Calculated properties

cluster of 6 Al atoms on a MoTe$_{2}$ monolayer, lowest-energy structure lying parallel to the surface by r2SCAN+rVV10 → d$_{min}$(Al-Al) in the cluster 2.53 Å, shortest adsorbate–Te(surface) distance 2.73 Å, Hirshfeld net spin population N↑ − N↓ of the cluster 0.0 μ_B, adhesion energy relative to the free cluster frozen in its supported geometry (positive = bound) 2.45 eV